## substrate-free HfO2 film 8 cation layers thick, cut parallel to the (112) plane of the tetragonal P42/nmc crystal, indexed using lattice constants 3.6 × 3.6 × 5.2 Å, uncoated, variable-cell relaxation in plane, as-cut area basis
r²SCAN+rVV10 results
remark: this method missed its lab check; the film left that phase as it relaxed, and what it became depends on the search
deviation of the cation interplanar spacing d_1,2 from its bulk value (planes indexed from the surface, averaged over the two film surfaces): -11.2 %
deviation of the cation interplanar spacing d_2,3 from its bulk value (planes indexed from the surface, averaged over the two film surfaces): 9.2 %
deviation of the cation interplanar spacing d_3,4 from its bulk value (planes indexed from the surface, averaged over the two film surfaces): 9.7 %
deviation of the cation interplanar spacing d_4,5 from its bulk value (planes indexed from the surface, averaged over the two film surfaces): 5.4 %

## dissociative electron ionisation of an isolated Rh(OAc)3 molecule into Rh(OAc)2⁺, neutral OAc and 2 outgoing electrons
B2GP-PLYP-D3(BJ)//ωB97X-D3(BJ) results
remark: not checked against measurements; a ground state's spin is unsure
thermodynamic threshold energy at 0 K: 11.55 eV

## bare W(110), reaction TiCl4 → TiCl2* + Cl* + Cl* (in which further bonds part too), 1.13 nm² cell
optB88-vdW//r²SCAN+rVV10 results
remark: not checked against measurements; other bonds change too
annealed-surface reaction energy, separated reactants to adsorbed products: -3.57 eV

## m-zirconium(IV) oxide, Zr_i defect, charge +3, spin 1/2, about C1 symmetry, nucleus: Zr with 7 O at 2.01 to 2.26 Å, 2.96 Å from the atom with the most spin
HSE06 hybrid DFT results
remark: hardly checked against measurements for such a metal; much of the isotropic part may be the PAW potential's error; the isotropic part is numerically unsure by about 3 MHz; the orbital term is left out, and may be large; the isotropic part lacks core polarization
isotropic ⁹¹Zr HFCC: 4.85 MHz

## c-elemental silicon, Zn_i diffusion, path: the lowest for long-range travel, charge +2
r2SCAN meta-GGA results
migration barrier: 0.35 eV

## clean (0001) surface of cobalt, C atom (bonded to 3 H and C; one of 2 alike) of intact adsorbed iPrOH, adsorbate coverage of 1.19 per nm²
r²SCAN ΔSCF on r²SCAN+rVV10 geometries results
remark: not checked against measurements; the hole is probably overscreened in this small cell
core-level C 1s binding-energy shift (relative to C bonded to 3 H and C in gaseous iPrOH, after adding the adsorbate-free surface's work function): -0.74 eV
final-state (screening) part of the C 1s shift (relative to C bonded to 3 H and C in gaseous iPrOH, after adding the adsorbate-free surface's work function): -2.01 eV

## Al(acac)3 adsorbed on α-cristobalite SiO2(101) with 4.9 single silanols per nm², adsorbed without dissociation, 0.61/nm²
HSE06-D3//r²SCAN+rVV10 results
remark: the same calculation in r2SCAN+rVV10 missed its lab check
adsorption energy (negative if bound): -1.50 eV

## wurtzite gallium mononitride (space group P63mc, hexagonal), (F_N + H_i) complex, charge +1, C1 symmetry, local vibrational mode: the 4th highest of 4, in a phonon gap
r2SCAN meta-GGA results
remark: its lab check passed, but had no case like this
harm. freq.: 430 1/cm
harmonic LVM frequency ω after D-for-H substitution at the defect: 420 1/cm